First-principles data

Within ωB97M-V//ωB97X-D3(BJ), the neutral loss of O from rearranged gaseous ReO₃H⁺ yielding the fragment ion ReO₂H⁺ (remark: not checked against measurements) is found to have an energy of dissociation at 0 K of 6.21 eV.
Within ωB97M-V//ωB97X-D3(BJ), the gas-phase dissociation MoCl4(OtBu)⁺ (rearranged) → MoCl4 + OtBu⁺ (rearranged) (remark: not checked against measurements) is found to have an energy of dissociation at 0 K of 0.01 eV.
the IrF₂⁺ + O dissociation pathway of isolated IrOF₂⁺ was studied in ωB97M-V//ωB97X-D3(BJ) (remark: not checked against measurements), where its energy of dissociation at 0 K equals 4.02 eV.
loss of Br⁺ from gas-phase RuCl₂Br⁺ leaving neutral RuCl₂ was studied in ωB97M-V//ωB97X-D3(BJ) (remark: not checked against measurements; a ground state's spin is unsure), where its energy of dissociation at 0 K equals 3.86 eV.
the dissociation of RuOCl⁻ into RuCl and O⁻ in the gas phase was studied in ωB97M-V//ωB97X-D3(BJ) (remark: not checked against measurements; unsure, as CCSD(T) disagrees), where its energy of dissociation at 0 K equals 5.41 eV.
the unimolecular decomposition AsI₃⁻ → I + AsI₂⁻ in vacuum was studied in ωB97M-V//ωB97X-D3(BJ) (remark: not checked against measurements; a ground state's spin is unsure), where its energy of dissociation at 0 K equals 1.88 eV.
loss of O⁺ from gas-phase CoOCl⁺ leaving neutral CoCl was studied in ωB97M-V//ωB97X-D3(BJ) (remark: not checked against measurements; unsure, as CCSD(T) disagrees; the double hybrid and the other functionals disagree; a ground state's spin is unsure), where its energy of dissociation at 0 K equals 6.50 eV.
Within ωB97M-V//ωB97X-D3(BJ), the gas-phase dissociation TiCl3(NEtMe)⁺ → TiCl2(NEtMe) + Cl⁺ (remark: not checked against measurements; the ion is at best metastable) is found to have an energy of dissociation at 0 K of 8.31 eV.
the dissociation of MoO₂ClI⁻ into MoOClI and O⁻ in the gas phase was studied in ωB97M-V//ωB97X-D3(BJ) (remark: not checked against measurements; unsure, as CCSD(T) disagrees), where its energy of dissociation at 0 K equals 7.18 eV.
the V(OH)₂⁺ + O dissociation pathway of isolated VO(OH)₂⁺ was studied in ωB97M-V//ωB97X-D3(BJ) (remark: not checked against measurements; unsure, as CCSD(T) disagrees), where its energy of dissociation at 0 K equals 4.34 eV.
the gas-phase dissociation MoCl4(NEtMe)⁻ → MoCl3(NEtMe) + Cl⁻ was studied in ωB97M-V//ωB97X-D3(BJ) (remark: not checked against measurements), where its energy of dissociation at 0 K equals 2.31 eV.
Within ωB97M-V//ωB97X-D3(BJ), the gas-phase dissociation Mo(EtCp)⁻ → Mo + EtCp⁻ (remark: not checked against measurements) is found to have an energy of dissociation at 0 K of 1.55 eV.
the gas-phase dissociation IrOBr3⁺ → IrOBr2⁺ + Br was studied in ωB97M-V//ωB97X-D3(BJ) (remark: not checked against measurements), where its energy of dissociation at 0 K equals 1.40 eV.
the gas-phase dissociation GaH3(NMe3)⁺ → GaH2(NMe3)⁺ + H was studied in ωB97M-V//ωB97X-D3(BJ) (remark: not checked against measurements), where its energy of dissociation at 0 K equals 0.13 eV.
Within ωB97M-V//ωB97X-D3(BJ), the gas-phase dissociation ReOBr⁺ → ReBr⁺ + O (remark: not checked against measurements; includes a large, rough spin-orbit shift) is found to have an energy of dissociation at 0 K of 5.41 eV.
the gas-phase dissociation Ru(allyl)(CO)2⁻ → Ru(CO)2 + allyl⁻ was studied in ωB97M-V//ωB97X-D3(BJ) (remark: not checked against measurements), where its energy of dissociation at 0 K equals 4.28 eV.